| crystal | case | method | remark | ionization energy [eV] |
|---|---|---|---|---|
| Al₄TeSeS₂ | 2D sheet | DFT-PBE | doubtful | 5.40 |
| ScGe₂SbS₅ | 2D sheet, +2% uniaxial strain along a shortest lattice vector, other dimensions held | DFT-HSE06 | doubtful | 6.88 |
| WSTe | 2D sheet | DFT-HSE06 | doubtful | 3.96 |
| WMoS₄ | 2D sheet, +1.5% biaxial strain in its plane | revPBE | - | 5.69 |
| Bi₃SbS₆ | 2D sheet | DFT-HSE06 | doubtful | 6.54 |
| Sc₂BiSbSe₄Te₂ | 2D sheet, +2% biaxial strain in its plane | DFT-PBE | doubtful | 4.70 |
| WS₂ | 2D sheet, +3.2% uniaxial strain in its plane, at right angles to a shortest lattice vector, other dimensions held | HSE06@PBE | - | 5.85 |
| HfSn3S4Se4 | sheet | HSE06@PBE | doubtful | 6.54 |
| In4Se3S | sheet | DFT-r2SCAN | doubtful | 6.33 |
| PbSe | 2D sheet | DFT-r2SCAN | - | 4.50 |
| Ga₂SeS | 2D sheet | DFT-PBE | doubtful | 6.13 |
| WTe₂ | 2D sheet, -1.5% biaxial strain in its plane | DFT-PBE | - | 4.63 |
| Bi₃SbSe₂Te₄ | 2D sheet, +0.75% biaxial strain in its plane | PBE0@PBE | doubtful | 6.31 |
| GeSe | 2D sheet, +2.4% uniaxial strain along a shortest lattice vector | DFT (LDA) | - | 4.78 |
| BN | 2D sheet, +1.2% uniaxial strain along a shortest lattice vector | HSEsol | - | 6.70 |
| BiGe₂SbS₅ | 2D sheet, +0.75% biaxial strain in its plane | DFT-PBE | doubtful | 5.72 |
| W₂Mo₂Se₃STe₄ | 2D sheet, +1.5% biaxial strain in its plane | DFT-PBEsol | doubtful | 5.48 |
| SnCdSe₂ | 2D sheet | DFT-PBE | doubtful | 5.22 |
| Ge2MoCrTe6 | sheet | DFT-r2SCAN | - | 5.31 |
| Ga₂TeSe | 2D sheet, +4.5% uniaxial strain along a shortest lattice vector, other dimensions held | DFT-PBE | doubtful | 5.72 |
| BiSbSe₂Te | 2D sheet | DFT-PBEsol | - | 5.60 |
| Mo₃S₄Se₂ | 2D sheet, -0.5% biaxial strain in its plane | DFT-PBE | doubtful | 5.91 |
| AuBr | 2D sheet | RPBE | - | 5.43 |
| MnSb₂F₁₂ | 2D sheet | HSE03 | - | 9.85 |